Formula; Space group; System; Method; Result
HgZn3Ba8O12; P1; -; GGA-PBEsol; energy of mixing from Ba2ZnO3 and Ba2HgO3 in the C2/c structure 5.338 meV/atom
YCrO4F; C2/m; S substituting for O (site 1 of 3), 1 in 16; HSE06 hybrid DFT; "calculated widest gap near the Fermi level 2.771 eV; calculated gap between filled and empty levels 2.771 eV"